Calculated properties

## CaNi2P2 (I4/mmm)
r2SCAN results
Re(ε) at 633 nm: 1.5
Im(ε) at 633 nm: 11